First-principles data

Crystal & Space group & Case & Functional & Remark & Highest zone-center phonon [cm-1] \\
\hline
Ti$_2$NbBi & P4/mmm, tetragonal & - & PET-OMat-S (machine-learned potential) & without LO-TO splitting & 235 \\
β-TeO$_3$ & - & under an applied pressure of 2 GPa & DFT (PBEsol) & without LO-TO splitting & 806 \\